Computed values

| Compound | Symmetry | System | Method | Remark | Result | lab value |
|---|---|---|---|---|---|---|
| A15 Fe | Pm-3n | - | WC | - | density of states within about 0.2 eV of the Fermi level 1.088 states/eV per atom; spin polarisation near the Fermi level -25.57 %; largest spin moment on one atom 2.441 μB | Fe (γ, Fm-3m): ordered moment = 0.7 μB (for Fe, neutron diffraction) |
| NbMo2S3Se3 | P3m1 | -1% uniaxial strain along [1-100] | GFN1-xTB (tight binding) | doubtful: it relaxed to a cell whose proportions differ from the given one's by over 8% | density of states within about 0.2 eV of the Fermi level 0.506 states/eV per atom; energy relative to the unstrained cell 0.607 meV/atom; uniaxial stress, positive in tension -1.195 GPa | - |